Formula & Space group & Case & Method & Remark & Surface energy σ [J/m^2] \\
\hline
Rb4KH5 & R-3m & (11-20) surface, 6.2 Å film & HISS & doubtful: it includes the strain energy of another functional's geometry & 0.29 \\
(110) In$_{2}$SbSe surface & P4/mmm, no. 123 & d$_{slab}$ = 11.9 Å & r2SCAN meta-GGA & - & 0.27 \\
(100) Cu$_{5}$Mg surface & C2/m, no. 12 & d$_{slab}$ = 7.8 Å & SG4 & doubtful: it includes the strain energy of another functional's geometry & 1.86 \\
BaCaO2(010) surface & No. 62 & 3.7 Å thick film & r²SCAN+rVV10 & - & 0.75 \\
Pd2Au2Ag3 & C2/m & (001) surface, 12.5 Å film & HISS & doubtful: it includes the strain energy of another functional's geometry & 1.04 \\
(110) Zr$_{6}$C$_{3}$O$_{2}$ surface & C2/m, no. 12 & d$_{slab}$ = 4.7 Å & DFT-LDA & doubtful: it includes the strain energy of another functional's geometry & 2.85 \\
(110) FeTa$_{5}$ surface & P4/mmm, no. 123 & d$_{slab}$ = 4.5 Å & r2SCAN meta-GGA & doubtful: it includes the strain energy of another functional's geometry & 2.62 \\
(110) BiIn surface & I4/m, no. 87 & d$_{slab}$ = 8.5 Å & GAM & doubtful: it includes the strain energy of another functional's geometry & 0.03 \\
(110) SnV$_{2}$ surface & I4/mmm, no. 139 & d$_{slab}$ = 9.1 Å & DFT (PBEsol) & - & 1.65 \\
(101) Au$_{4}$Pt surface & I4/m, no. 87 & d$_{slab}$ = 6.9 Å & AM05 & doubtful: it includes the strain energy of another functional's geometry & 1.70 \\
(0001) Ir$_{3}$Ti surface & P6$_{3}$/mmc, no. 194 & d$_{slab}$ = 8.8 Å & r²SCAN+SOC & - & 2.54 \\
(010) Fe$_{4}$Mn surface & Fmmm, no. 69 & d$_{slab}$ = 3.9 Å & SevenNet-0 (machine-learned potential) & - & 1.57 \\
(110) Ca$_{2}$NH surface & Fd-3m, no. 227 & d$_{slab}$ = 8.8 Å & HSE06 hybrid DFT & - & 1.29 \\
Ti4MoC4 & I4/m & (100) surface, 6.8 Å film & HSE06 hybrid DFT & doubtful: it includes the strain energy of another functional's geometry & 2.70 \\
(101) Ni$_{2}$Zr$_{2}$Sc surface & P4/mbm, no. 127 & d$_{slab}$ = 10.4 Å & r2SCAN meta-GGA & - & 1.82 \\
(100) TiSiO$_{4}$ surface & P-42$_{1}$m, no. 113 & d$_{slab}$ = 8.7 Å & DFT (PBEsol) & - & 0.83 \\
(010) Co$_{3}$IrRu surface & Imm2, no. 44 & d$_{slab}$ = 7.1 Å & HSE06 hybrid DFT & doubtful: it includes the strain energy of another functional's geometry & 1.97 \\
La3Zn2 & I4/mmm & (101) surface, 3.7 Å film & DFT-LDA & doubtful: it includes the strain energy of another functional's geometry & 1.05 \\
(10-10) TiPo surface & P6$_{3}$/mmc, no. 194 & d$_{slab}$ = 6.4 Å & DFT-LDA & - & 0.34 \\
La2Au2Ga & P4/mbm & (100) surface, 7.9 Å film & r²SCAN+SOC & doubtful: it includes the strain energy of another functional's geometry & 0.97 \\
(010) AlGaPSb surface & Cm, no. 8 & d$_{slab}$ = 4.1 Å & r2SCAN meta-GGA & - & 0.50 \\
TaRh2 & Cmmm & (100) surface, 7.8 Å film & DFT-LDA & doubtful: it includes the strain energy of another functional's geometry & 3.33 \\
(10-10) MoVP$_{2}$ surface & P-3m1, no. 164 & d$_{slab}$ = 10.9 Å & LDA (VWN) & doubtful: it includes the strain energy of another functional's geometry & 2.07 \\
(11-20) Pd$_{2}$PtGe$_{4}$ surface & R-3m, no. 166 & d$_{slab}$ = 5.9 Å & SevenNet-l3i5 (machine-learned potential) & - & 0.66 \\